Compound & Space group & Case & Method & Remark & Result \\
\hline
ordered AlAs$_{0.8}$Sb$_{0.2}$ & Imm2 & - & PBEsol & - & reciprocal of the direction-averaged inverse hole effective mass 0.334 m_e \\
orthorhombic-I HfO$_2$ & Pbca & +1.5% shear strain between [001] and [010] & AK13 & - & reciprocal of the direction-averaged inverse hole effective mass 2.498 m_e \\
body-centered cubic Ar & - & - & HSE06+D3 & doubtful & reciprocal of the direction-averaged inverse hole effective mass 3.680 m_e \\
Cs$_2$PtF$_6$ & P-3m1 & - & rev-vdW-DF2 & doubtful & reciprocal of the direction-averaged inverse hole effective mass 7.507 m_e \\
Sr2AuBiO6 & C2/m & - & PBEsol & - & reciprocal of the direction-averaged inverse hole effective mass 2.939 m_e; modulus of rigidity (Hill average) 31.65 GPa; E$_{Hill}$ 85.98 GPa; VRH Poisson's ratio 0.358; v$_L$ (polycrystal) 4.381 km/s \\
beta-TeO$_2$ & - & +1.6% uniaxial strain along [001] & rev-vdW-DF2 & doubtful & reciprocal of the direction-averaged inverse hole effective mass 0.872 m_e \\
SrZnC2O6 & R-3 & - & PBEsol & - & reciprocal of the direction-averaged inverse hole effective mass 2.534 m_e; modulus of rigidity (Hill average) 31.25 GPa; E$_{Hill}$ 84.33 GPa; C11 176.2 GPa; C12 87.71 GPa \\
RbAgC$_2$N$_2$ & R-3m & - & LDA & doubtful: it relaxed to a cell whose proportions differ from the given one's by over 8% & reciprocal of the direction-averaged inverse hole effective mass 2.568 m_e \\
Mg$_2$Zn$_2$SiGeO$_8$ & Cm & at 12 GPa & PBEsol & - & reciprocal of the direction-averaged inverse hole effective mass 1.687 m_e \\
α-PbO2-type SnO2 & Pbcn & - & optB88-vdW & doubtful & reciprocal of the direction-averaged inverse hole effective mass 2.181 m_e \\
ScHI$_2$ & R3m & +1.5% shear strain between [1-100] and [0001] & mBJ & - & reciprocal of the direction-averaged inverse hole effective mass 0.943 m_e \\
YLuTa$_2$N$_4$O$_2$ & Fmm2 & on the lattice of LaLuTa2N4O2 & r2SCAN & - & reciprocal of the direction-averaged inverse hole effective mass 0.378 m_e; median of the energy distribution of optical transitions 5.017 eV \\
C$_7$H$_6$P$_2$ & P2$_1$ & - & TASK & doubtful & reciprocal of the direction-averaged inverse hole effective mass 4.913 m_e \\
Li2MnGeSe4 & I-42m & - & r2SCAN & doubtful & reciprocal of the direction-averaged inverse hole effective mass 0.503 m_e \\
Ba2LiO2F & R-3m & - & PBEsol & - & reciprocal of the direction-averaged inverse hole effective mass 2.058 m_e; modulus of rigidity (Hill average) 14.47 GPa; E$_{Hill}$ 39.65 GPa; C11 82.52 GPa; C12 44.81 GPa \\
PbNiC2O6 & R-3m & at 7.5 GPa & PBEsol & - & reciprocal of the direction-averaged inverse hole effective mass 2.901 m_e; highest spin magnetic moment among all atomic sites 1.581 μ_B \\
InSn$_2$TaO$_6$ & Fm-3m & - & r2SCAN & - & reciprocal of the direction-averaged inverse hole effective mass 0.472 m_e; median of the energy distribution of optical transitions 5.578 eV \\
YAgSSe & P2$_1$ & - & LAK & - & reciprocal of the direction-averaged inverse hole effective mass 0.598 m_e \\
C$_{20}$H$_{10}$N$_2$ & P-1 & at 4.5 GPa & r2SCAN+D3(BJ) & doubtful & reciprocal of the direction-averaged inverse hole effective mass 2.142 m_e \\
C$_6$H$_3$Cl$_3$ & C2/c & at 1 GPa & LDA & - & reciprocal of the direction-averaged inverse hole effective mass 1.727 m_e \\
ordered MgSe$_{0.5}$S$_{0.5}$ & P-4m2 & -2% uniaxial strain along [100] & r2SCAN & doubtful & reciprocal of the direction-averaged inverse hole effective mass 0.654 m_e \\
CaPb2Te3 & C2/c & - & r2SCAN & doubtful & reciprocal of the direction-averaged inverse hole effective mass 0.225 m_e \\
Ba$_3$Sc$_4$O$_9$ & R-3 & - & r2SCAN & doubtful & reciprocal of the direction-averaged inverse hole effective mass 1.486 m_e \\
α-KrF$_2$ & I4/mmm & - & r2SCAN+D3(BJ) & doubtful & reciprocal of the direction-averaged inverse hole effective mass 3.149 m_e \\
CdMnS2 & Cm & - & LDA & doubtful & reciprocal of the direction-averaged inverse hole effective mass 0.881 m_e \\
C$_{18}$H$_{12}$N$_4$ & P-1 & - & optB88-vdW & doubtful & reciprocal of the direction-averaged inverse hole effective mass 0.783 m_e \\
Sr$_2$PdH$_4$ & I4/mmm & - & SOGGA11 & - & reciprocal of the direction-averaged inverse hole effective mass 0.981 m_e; modulus of rigidity (Hill average) 21.12 GPa; E$_{Hill}$ 51.50 GPa; C11 67.41 GPa; C12 7.60 GPa \\
β-Y$_2$Si$_2$O$_7$ & C2/m & at 3 GPa & r2SCAN & doubtful & reciprocal of the direction-averaged inverse hole effective mass 2.375 m_e \\
C$_6$H$_{14}$P$_4$O$_4$Te$_2$ & P-1 & +2.4% biaxial strain in the (001) plane & r2SCAN+D3(BJ) & - & reciprocal of the direction-averaged inverse hole effective mass 2.556 m_e \\
CsAuF$_6$ & R-3 & - & HSE06 & doubtful & reciprocal of the direction-averaged inverse hole effective mass 6.572 m_e \\
MgCd$_2$HgSe$_4$ & P3m1 & - & LDA & doubtful: the gap is so narrow that the bands may be inverted & reciprocal of the direction-averaged inverse hole effective mass 0.116 m_e \\
KNaMnH6 & P4/nmm & - & r2SCAN & doubtful & reciprocal of the direction-averaged inverse hole effective mass 1.994 m_e \\